ZnS in P3m1 by r2SCAN → longitudinal piezoelectric e constant maximised over direction 0.16 C/m2, maximum longitudinal piezoelectric strain coefficient 1.6 pC/N, largest shear component of the piezoelectric strain tensor 2.7 pC/N, magnitude of the piezoelectric charge constant under hydrostatic pressure 0.1 pC/N, longitudinal g$_{max}$ 20.9 mV m/N, highest thickness coupling coefficient k_t² 0.2 %
Zn$_{2}$Ge$_{3}$O$_{8}$ in P4$_{3}$32, p-type transport by r2SCAN + SOC (remark: The holes are so heavy that they may hop rather than move in bands, which the calculation assumes) → 900 K Seebeck coefficient when doped to 1e+18 carriers per cubic centimeter 875 μV/K, 900 K Seebeck coefficient when doped to 1e+19 carriers per cubic centimeter 676 μV/K, 900 K Seebeck coefficient when doped to 1e+20 carriers per cubic centimeter 478 μV/K, 900 K Seebeck coefficient when doped to 1e+21 carriers per cubic centimeter 281 μV/K
Co$_{3}$O$_{2}$F$_{4}$ in P2$_{1}$/c, at 600 K by r2SCAN+U → cubic force at classical thermal amplitudes (% of harmonic) 27, percent of heat-carrying phonon scattering due to four-phonon processes 12, percentage of lattice thermal conductivity from wave-like tunnelling 21
SnP$_{2}$Se$_{3}$S$_{3}$ in R3 by r2SCAN and r2SCAN+rVV10 → n$_{o}$ 2.915, refractive index for light polarized along the c axis 2.286
C8H4F6N4Zn in P64 by r2SCAN+rVV10 → switching energy barrier ΔE (upper limit) 149 meV per atom, upper bound to the double-well depth of the polar distortion 149 meV per atom, intrinsic coercive field E$_{c}$ (upper bound) 379 MV/cm, total-energy difference E(nonpolar reference) − E(polar) 149 meV per atom
AuAsS in Pca2$_{1}$ by r2SCAN+rVV10 and r2SCAN → maximum squared thickness-shear coupling factor 0.6 %, maximum e$_{31}$,f of a clamped film 0.19 C/m2, largest energy harvesting figure of merit e$_{31}$,f²/ε 0.2 GPa
PdMg$_{2}$O$_{4}$ in Imma, p-type transport by HSE06 + SOC → 900 K Seebeck coefficient when doped to 1e+18 carriers per cubic centimeter 789 μV/K, 900 K Seebeck coefficient when doped to 1e+19 carriers per cubic centimeter 590 μV/K, 900 K Seebeck coefficient when doped to 1e+20 carriers per cubic centimeter 392 μV/K, 900 K Seebeck coefficient when doped to 1e+21 carriers per cubic centimeter 198 μV/K
Ca$_{6}$Ge$_{2}$O in Fm$\bar{3}$m, electrons in the conduction band by r2SCAN + SOC (remark: The undoped crystal's own electrons and holes change the coefficient by 10 μV/K or more up to 10¹⁸ per cm³ at 600 K and up to 10¹⁹ at 900 K, and the second set's often at heavier doping and lower temperature too. Those values hang on the gap, and on giving electrons and holes the same relaxation time. r2SCAN usually makes a gap too narrow. HSE06 gives these bands a gap of 0.79 eV) → 600 K Seebeck coefficient when doped to 1e+18 carriers per cubic centimeter -398 μV/K, 600 K Seebeck coefficient when doped to 1e+19 carriers per cubic centimeter -272 μV/K, 600 K Seebeck coefficient when doped to 1e+20 carriers per cubic centimeter -113 μV/K, 600 K Seebeck coefficient when doped to 1e+21 carriers per cubic centimeter -61 μV/K
GeS in P4/nmm by r2SCAN+rVV10 → energy above the ground-state hull 110 meV per atom, E$_{coh}$ 3.76 eV atom⁻¹, density ρ 4.21 g/cc; vs experimental value: GeS (Pnma): cohesive energy = 715 kJ/mol (heats of formation); GeS (amorphous): density = 3.31 g/cm³ (freshly precipitated powder)
MgZnSeS in R3m, at 600 K by r2SCAN → κ$_{L}$ ∥ a (within one 100 nm grain) 5.6 W m-1 K-1, lattice thermal conductivity along the b axis within a single 100 nm grain 5.6 W m-1 K-1, phonon thermal conductivity in the c direction inside one 100 nm grain 3.3 W m-1 K-1
SbO$_{5}$As in C2/c by r2SCAN (remark: without LO-TO splitting) → highest optical phonon frequency at Γ 938 cm-1
GaSiTe in R$\bar{3}$m, at 600 K by r2SCAN+rVV10 → κ$_{L}$ ∥ a (within one 100 nm grain) 8.9 W m-1 K-1, lattice thermal conductivity along the b axis within a single 100 nm grain 8.9 W m-1 K-1, phonon thermal conductivity in the c direction inside one 100 nm grain 0.60 W m-1 K-1
Zn$_{2}$Hg$_{2}$OF$_{6}$ in Fd$\bar{3}$m by r2SCAN → vibrational Helmholtz free energy at 50 K 43 meV per atom, vibrational Helmholtz free energy at 100 K 39 meV per atom, vibrational Helmholtz free energy at 200 K 24 meV per atom, vibrational Helmholtz free energy at 298 K -1 meV per atom, vibrational Helmholtz free energy at 600 K -119 meV per atom, vibrational Helmholtz free energy at 1000 K -334 meV per atom
BaLa2TiN4 in Cmcm, electrons by r2SCAN + SOC → maximum power factor divided by relaxation time at room temperature 9.8 ×10¹⁰ W/(m K² s), maximum power factor divided by relaxation time at 600 K 27 ×10¹⁰ W/(m K² s), maximum power factor divided by relaxation time at 900 K 43 ×10¹⁰ W/(m K² s)
ZnBa$_{2}$TeO$_{6}$ in Fm$\bar{3}$m by r2SCAN → thermal expansion contribution to the band gap temperature coefficient at room temperature -0.35 meV/K, band gap shift due to zero-point lattice expansion -67 meV, thermal expansion contribution to the band gap renormalization at room temperature (including zero-point expansion) -139 meV
Cu$_{4}$SiP$_{8}$ in I4$_{1}$/a, at 300 K by r2SCAN → lattice thermal conductivity 1.1 W m-1 K-1, isotope-pure lattice thermal conductivity (LTC) 1.1 W m-1 K-1, lattice thermal conductivity at a grain size of 100 nm 0.83 W m-1 K-1, phononic thermal diffusivity 0.52 mm²/s, constant-volume heat capacity 2.18 MJ/(m³ K), heat-capacity-weighted anharmonic phonon linewidth as a percentage of frequency 4.1
Tl3SbS3 in R3m, holes by r2SCAN + SOC (remark: The undoped crystal's own electrons and holes change the coefficient by 10 μV/K or more up to 10¹⁸ per cm³ at 900 K, and the second set's often at heavier doping and lower temperature too. Those values hang on the gap, and on giving electrons and holes the same relaxation time. r2SCAN usually makes a gap too narrow. HSE06 gives these bands a gap of 1.58 eV) → 300 K Seebeck coefficient when doped to 1e+18 carriers per cubic centimeter 531 μV/K, 300 K Seebeck coefficient when doped to 1e+19 carriers per cubic centimeter 336 μV/K, 300 K Seebeck coefficient when doped to 1e+20 carriers per cubic centimeter 165 μV/K, 300 K Seebeck coefficient when doped to 1e+21 carriers per cubic centimeter 87 μV/K
FeMg$_{2}$AsO$_{6}$ in R3 by r2SCAN+U → mean phonon frequency ⟨ω⟩ for Mg atoms 342 cm-1, mean phonon frequency ⟨ω⟩ for Fe atoms 249 cm-1, mean phonon frequency ⟨ω⟩ for As atoms 306 cm-1, mean phonon frequency ⟨ω⟩ for O atoms 475 cm-1
SnCdAg$_{2}$S$_{4}$ in Pm by r2SCAN + SOC (remark: The undoped crystal's own electrons and holes change the coefficient by 10 μV/K or more up to 10²⁰ per cm³ at 300 K, up to 10²⁰ at 600 K and up to 10²⁰ at 900 K, and the second set's often at heavier doping and lower temperature too. Those values, of which some even have their sign reversed, hang on the gap, and on giving electrons and holes the same relaxation time. r2SCAN can close a real gap. HSE06 gives these bands a gap of 0.41 eV) → intrinsic charge-carrier density (n$_{i}$, 300 K) 6.5e+18 cm⁻³, intrinsic charge-carrier density (n$_{i}$, 600 K) 2.2e+19 cm⁻³, intrinsic charge-carrier density (n$_{i}$, 900 K) 5e+19 cm⁻³
MgHgSn2P4 in I-4, holes by r2SCAN + SOC (remark: The undoped crystal's own electrons and holes change the coefficient by 10 μV/K or more up to 10¹⁸ per cm³ at 900 K, and the second set's often at heavier doping and lower temperature too. Those values hang on the gap, and on giving electrons and holes the same relaxation time. r2SCAN usually makes a gap too narrow. HSE06 gives these bands a gap of 1.33 eV) → 900 K Seebeck coefficient when doped to 1e+18 carriers per cubic centimeter 682 μV/K, 900 K Seebeck coefficient when doped to 1e+19 carriers per cubic centimeter 512 μV/K, 900 K Seebeck coefficient when doped to 1e+20 carriers per cubic centimeter 317 μV/K, 900 K Seebeck coefficient when doped to 1e+21 carriers per cubic centimeter 139 μV/K
Sr$_{6}$YMnB$_{6}$O$_{18}$ in P$\bar{1}$ by r2SCAN+U and HSE06 → frequency of the strongest IR mode 1176 cm-1, intensity of the strongest infrared line 6995 km/mol, total intensity of the IR-active modes 24648 km/mol, max. polar LO freq. 1364 cm-1
Cd$_{3}$MgS$_{4}$ in P$\bar{4}$3m by r2SCAN+rVV10 → one-dimensional rms displacement of Mg atoms at 298 K 0.122 Å, one-dimensional rms displacement of Cd atoms at 298 K 0.133 Å, one-dimensional rms displacement of S atoms at 298 K 0.118 Å
alpha-Sn$_{2}$P$_{2}$O$_{7}$ in P2$_{1}$/c, electrons in the conduction band by r2SCAN + SOC → 600 K Seebeck coefficient when doped to 1e+18 carriers per cubic centimeter -636 μV/K, 600 K Seebeck coefficient when doped to 1e+19 carriers per cubic centimeter -438 μV/K, 600 K Seebeck coefficient when doped to 1e+20 carriers per cubic centimeter -247 μV/K, 600 K Seebeck coefficient when doped to 1e+21 carriers per cubic centimeter -90 μV/K
orthorhombic KBF$_{4}$ by r2SCAN → maximum phonon frequency 1180 cm-1, highest long-wavelength LO phonon frequency ω$_{LO}$ 1180 cm-1, DOS-weighted average phonon frequency ω$_{av}$ 400 cm-1, T$_{D}$ derived from the average phonon frequency 767 K, width of the largest phonon bandgap 245 cm-1, vibrational energy at 0 K 74.3 meV per atom